First-principles data

CsRbSnI6 (F-43m) | PET-OMat-S (machine-learned potential) | GH: 3.96 GPa | VRH Young's modulus: 10.44 GPa | maximum zone-centre phonon frequency ω_max of the modelled cell: 149.9 cm^-1 | Poisson's ratio νH in the Hill approximation: 0.319
SnGeO4 (Cmmm) | DFT-LDA | B0: 230 GPa
Cu2ZnHfS4 (I-4), Co replacing Cu (site 1 of 2), 1/8 substitution | DFT (PBE) | total spin magnetic moment of the cell: 2 Bohr magnetons | maximum local spin moment: 1.765 Bohr magnetons
Zn3In2Te6 (P3m1), Ge replacing In (4-fold site), 1/6 substitution | rVV10 | ΔE_sub: 0.80 eV
Ba2SrTi3O9 (Amm2), N substituting for O (site 3 of 5), 11.1% N | HSE06 hybrid DFT | theoretical E_LUMO − E_HOMO: 1.642 eV | total spin magnetic moment of the cell: 1 Bohr magnetons | maximum local spin moment: 0.554 Bohr magnetons
Al4TeSe2S (P3m1), Zn substituting for Al (site 4 of 4), under +0.75% of biaxial strain in the (0001) plane (on the ordered crystal's own axes), 1 in 16 | PBE+D3(BJ) | ΔE_sub: 0.82 eV
NiAs-type SnCu (P63/mmc), (10-10) slab, 14.2 Å thick film | DFT (PBEsol) | surface energy γ: 0.96 J/m²
In5P2AsSb2 (R3m) | MACE-MPA-0+D3(BJ) (machine-learned potential) | GH: 18.17 GPa | VRH Young's modulus: 48.95 GPa | elastic constant C11: 85.00 GPa | elastic constant C12: 41.15 GPa | elastic constant C13: 35.15 GPa | elastic constant C33: 86.83 GPa